DFT results

| formula | symmetry | case | method | remark | result |
|---|---|---|---|---|---|
| wurtzite AlN | P63mc | Ga on Al's site next to a vacancy of Al, charge -2, spin 1/2, about Cs symmetry, nucleus: N with 3 Al at 1.79 to 1.80 Å, 3.49 Å from the atom with the most spin | DD-PBE0 on HSE06 geometries | - | quadrupole coupling eQVzz/h of ¹⁴N -0.43 MHz; net spin on the atom (in its Voronoi cell) 0.020 electrons |
| h-BN | - | defect pair of antisite B on the N sublattice and Be on the B site (B_N–Be_B), at the measured lattice, charge 0, spin 1/2, about Cs symmetry, nucleus: N with 3 B at 1.41 to 1.46 Å, 2.66 Å from the atom with the most spin, mean of 2 alike | PBEsol on HSE06 geometries | the sign means little, as η is near 1 | quadrupole coupling eQVzz/h of ¹⁴N -0.65 MHz |